Computed values

cubic diamond (C), substitutional Si dopant next to a substitutional Mg dopant, charge -1, spin 1/2, about Cs symmetry, nucleus: Si with 4 C at 1.83 to 1.94 Å and 1 Mg at 2.22 Å, part of the defect, 1.94 Å from the atom with the most spin | DD-PBE0 on HSE06 geometries | Voronoi atomic spin population ρ 0.017 electrons
wurtzite AlN, Ru atom occupying an Al lattice site, charge -2, spin 3/2, about C3v symmetry, nucleus: Ru with 4 N at 2.16 to 2.21 Å, part of the defect and with the most spin | HSE06 | Voronoi atomic spin population ρ 2.266 electrons | s-orbital spin population in the atom's PAW sphere 0.011 electrons | p contribution to the site's PAW-sphere spin magnetisation 0.055 electrons | Nd↑ − Nd↓ in the atom's PAW sphere 1.878 electrons | f-orbital spin population in the atom's PAW sphere 0.001 electrons
zinc-blende GaAs (F-43m), S atom occupying an As lattice site next to a N atom occupying an As lattice site, charge 0, spin 1/2, about Cs symmetry, nucleus: Ga with 1 N at 2.05 Å and 3 As at 2.48 to 2.51 Å, 3.38 Å from the atom with the most spin | HSE06 (remark: this charge is never the stable one; probably depends on the cell's size) | Voronoi atomic spin population ρ 0.039 electrons | s-orbital spin population in the atom's PAW sphere 0.019 electrons | p contribution to the site's PAW-sphere spin magnetisation 0.015 electrons | Nd↑ − Nd↓ in the atom's PAW sphere 0.001 electrons
diamond cubic Si (Fd-3m), substitutional S dopant next to a substitutional Pt dopant, charge 0, spin 1, about C3v symmetry, nucleus: Pt with 3 Si at 2.32 to 2.33 Å and 1 S at 2.42 Å, part of the defect and with the most spin | DD-PBE0 on HSE06 geometries (remark: the ground state is unsure; sensitive to the k-mesh) | Voronoi atomic spin population ρ 0.443 electrons
beta-Si3N4, Ag atom occupying a Si lattice site, charge -1, spin 1, about Cs symmetry, nucleus: Ag with 4 N at 2.02 to 2.08 Å, part of the defect and with the most spin | r2SCAN on HSE06 geometries | Voronoi atomic spin population ρ 0.607 electrons
baddeleyite-type HfO2, interstitial N next to a Ta atom occupying a Hf lattice site, charge +1, spin 1/2, about C1 symmetry, nucleus: Ta with 7 O at 2.00 to 2.27 Å and 1 N at 2.10 Å, part of the defect, 2.1 Å from the atom with the most spin | PBEsol on HSE06 geometries (remark: this charge is never the stable one) | Voronoi atomic spin population ρ -0.014 electrons
Ga1 In1 O4 Zn1 (P2/m), W atom occupying a Ga lattice site, Ga and Zn ordered in rows, charge +1, spin 1, about Cs symmetry, nucleus: Zn with 4 O at 1.95 to 2.03 Å, 3.24 Å from the atom with the most spin, mean of 2 alike | HSE06 | Voronoi atomic spin population ρ 0.005 electrons | s-orbital spin population in the atom's PAW sphere 0.003 electrons | p contribution to the site's PAW-sphere spin magnetisation 0.001 electrons
hafnon (HfSiO4), vacant Hf site next to a Ti atom occupying a Hf lattice site, charge -1, spin 1/2, about C1 symmetry, nucleus: Ti with 7 O at 1.81 to 2.15 Å, part of the defect, 4.0 Å from the atom with the most spin | PBEsol on HSE06 geometries (remark: this charge is never the stable one) | Voronoi atomic spin population ρ -0.001 electrons
α-GaN, Sn atom occupying a Ga lattice site next to a Mn atom occupying a Ga lattice site, charge +1, spin 2, about C1 symmetry, nucleus: Mn with 4 N at 1.94 to 2.06 Å, part of the defect and with the most spin | HSE06 | Voronoi atomic spin population ρ 3.819 electrons | s-orbital spin population in the atom's PAW sphere 0.027 electrons | p contribution to the site's PAW-sphere spin magnetisation 0.053 electrons | Nd↑ − Nd↓ in the atom's PAW sphere 3.648 electrons
4H-SiC, vacant C site next to a vanadium atom occupying a Si lattice site, 4H polytype, charge -2, spin 1/2, on the hexagonal site of C and the quasi-cubic site of Si, about Cs symmetry, nucleus: Si with 3 C at 1.91 to 1.92 Å and 1 V at 2.49 Å, 2.49 Å from the atom with the most spin | DD-PBE0 on HSE06 geometries | Voronoi atomic spin population ρ -0.044 electrons
zinc-blende InP, vacant In site next to a Si atom occupying an In lattice site, charge -1, spin 1/2, about C1 symmetry, nucleus: In with 4 P at 2.54 to 2.57 Å, 2.55 Å from the atom with the most spin | DD-PBE0 on HSE06 geometries | Voronoi atomic spin population ρ 0.006 electrons
alpha-Ge, interstitial vanadium, at the measured lattice, charge +1, spin 2, about Td symmetry, nucleus: Ge with 4 Ge at 2.43 to 2.45 Å, 5.01 Å from the atom with the most spin, mean of 4 alike | DD-PBE0 on HSE06 geometries (remark: a mean over unlike nuclei or directions) | Voronoi atomic spin population ρ 0.010 electrons